DFT results

Compound, Symmetry, Method, Result
beta-BaZr(PO4)2, -, r²SCAN, principal EFG component Vzz at the Ba site -1.88 ×10²¹ V/m²; electric field gradient asymmetry η at the barium nucleus 0.00; absolute value of eQV_zz/h at the barium nucleus 10.7 MHz; highest-frequency Ba NQR line 5.36 MHz; principal EFG component Vzz at the Zr site -4.10 ×10²¹ V/m²; electric field gradient asymmetry η at the zirconium nucleus 0.00
TlCu2OsCl8, P-1, r2SCAN+U+rVV10, principal EFG component Vzz at the Tl site -9.87 ×10²¹ V/m²; electric field gradient asymmetry η at the thallium nucleus 0.32; principal EFG component Vzz at the Cu site -3.20 ×10²¹ V/m²; electric field gradient asymmetry η at the copper nucleus 0.42; absolute value of eQV_zz/h at the copper nucleus 17.0 MHz; highest-frequency Cu NQR line 8.76 MHz
orthorhombic KCu2VSe4, "Ama2, no. 40", r²SCAN, principal EFG component Vzz at the K site -0.64 ×10²¹ V/m²; electric field gradient asymmetry η at the potassium nucleus 0.11; absolute value of eQV_zz/h at the potassium nucleus 0.928 MHz; highest-frequency K NQR line 0.465 MHz; principal EFG component Vzz at the V site -0.69 ×10²¹ V/m²; electric field gradient asymmetry η at the vanadium nucleus 0.30
monoclinic BaCdP4O12, "P2_1/c, no. 14", r²SCAN, principal EFG component Vzz at the Ba site -8.80 ×10²¹ V/m²; electric field gradient asymmetry η at the barium nucleus 0.92; absolute value of eQV_zz/h at the barium nucleus 50.2 MHz; highest-frequency Ba NQR line 28.5 MHz; principal EFG component Vzz at the Cd site -4.98 ×10²¹ V/m²; electric field gradient asymmetry η at the cadmium nucleus 0.65
Ta4BAs, P4/mcc, r²SCAN, principal EFG component Vzz at the Ta site -13.4 ×10²¹ V/m²; electric field gradient asymmetry η at the tantalum nucleus 0.77; absolute value of eQV_zz/h at the tantalum nucleus 1029 MHz; highest-frequency Ta NQR line 207 MHz; principal EFG component Vzz at the B site 1.16 ×10²¹ V/m²; electric field gradient asymmetry η at the boron nucleus 0.00
rhombohedral K4Y3NpS8, "R-3m, no. 166", r2SCAN+rVV10, principal EFG component Vzz at the Y site 2.10 ×10²¹ V/m²; electric field gradient asymmetry η at the yttrium nucleus 0.14
monoclinic Sc4SiSe3, "P2/c, no. 13", r²SCAN, principal EFG component Vzz at the Si site 0.46 ×10²¹ V/m²; electric field gradient asymmetry η at the silicon nucleus 0.14
RbCuS4, P212121, r²SCAN, principal EFG component Vzz at the Rb site -2.64 ×10²¹ V/m²; electric field gradient asymmetry η at the rubidium nucleus 0.63; absolute value of eQV_zz/h at the rubidium nucleus 8.51 MHz; highest-frequency Rb NQR line 4.53 MHz; principal EFG component Vzz at the Cu site -2.80 ×10²¹ V/m²; electric field gradient asymmetry η at the copper nucleus 0.50
Ag4SnSe4, Cmcm, r2SCAN+rVV10, principal EFG component Vzz at the Sn site 1.96 ×10²¹ V/m²; electric field gradient asymmetry η at the tin nucleus 0.73
cubic Rb2ZnNiF6, "Fm-3m, no. 225", r2SCAN+U, principal EFG component Vzz at the Rb site 0.00 ×10²¹ V/m²; principal EFG component Vzz at the Zn site 0.014 ×10²¹ V/m²; electric field gradient asymmetry η at the zinc nucleus 0.00; absolute value of eQV_zz/h at the zinc nucleus 0.041 MHz; highest-frequency Zn NQR line 0.012 MHz; principal EFG component Vzz at the Ni site 0.00 ×10²¹ V/m²
MgZnSi2P4, I-4, r²SCAN, principal EFG component Vzz at the Mg site 0.74 ×10²¹ V/m²; electric field gradient asymmetry η at the magnesium nucleus 0.00; absolute value of eQV_zz/h at the magnesium nucleus 3.57 MHz; highest-frequency Mg NQR line 1.07 MHz; principal EFG component Vzz at the Zn site 2.49 ×10²¹ V/m²; electric field gradient asymmetry η at the zinc nucleus 0.00
monoclinic Rb3BaPu2O9, "Cm, no. 8", r2SCAN+U, principal EFG component Vzz at the Ba site -7.14 ×10²¹ V/m²; electric field gradient asymmetry η at the barium nucleus 0.02; absolute value of eQV_zz/h at the barium nucleus 40.8 MHz; highest-frequency Ba NQR line 20.4 MHz
triclinic K2(ClF4)(HF2), "P-1, no. 2", r²SCAN, principal EFG component Vzz at the K site 1.90 ×10²¹ V/m²; electric field gradient asymmetry η at the potassium nucleus 0.09; absolute value of eQV_zz/h at the potassium nucleus 2.76 MHz; highest-frequency K NQR line 1.38 MHz; principal EFG component Vzz at the H site 0.75 ×10²¹ V/m²; electric field gradient asymmetry η at the hydrogen nucleus 0.18
tetragonal TlAlSe2, "I4/mcm, no. 140", r2SCAN+rVV10, principal EFG component Vzz at the Se site 9.17 ×10²¹ V/m²; electric field gradient asymmetry η at the selenium nucleus 0.86
tetragonal CrMnRh2, "P4/mmm, no. 123", r²SCAN, principal EFG component Vzz at the Cr site -0.71 ×10²¹ V/m²; electric field gradient asymmetry η at the chromium nucleus 0.00; absolute value of eQV_zz/h at the chromium nucleus 2.57 MHz; highest-frequency Cr NQR line 1.29 MHz; principal EFG component Vzz at the Mn site -0.71 ×10²¹ V/m²; electric field gradient asymmetry η at the manganese nucleus 0.00
orthorhombic Ta5Al2Sn, "Fmmm, no. 69", r²SCAN, principal EFG component Vzz at the Sn site 9.62 ×10²¹ V/m²; electric field gradient asymmetry η at the tin nucleus 0.41